Computed values

DFT-HSE06 predicts that tetragonal Co-Pt-Ni-Al compound Co2PtNi2Al5(110) surface [No. 123] (6.0 Å thin film) (remark: doubtful: it includes the strain energy of another functional's geometry) has a surface energy of 2.00 J/m2.